Calculated properties

We ran optB88-vdW//rev-vdW-DF2 on the reaction CH3CCC(CH3)O* → CH3CCCCH3* + O* on Mo(110) (remark: the same calculation in rev-vdW-DF2 missed its lab check) and found that its E_a from the adsorbed reactant is 0.22 eV and its E_TS relative to the gas-phase reactant is -4.58 eV.
We ran RPBE//rev-vdW-DF2 on the reaction Ru(acac)* → Ru(CH3C(O)CHC(CH2)O)* + H* on Ru(10-11) (acac: acetylacetonate) (remark: close to its periodic image, so may depend on the cell's size; the barrier may be too low, as DFT didn't follow the whole path) and found that its E_a from the adsorbed reactant is 0.51 eV.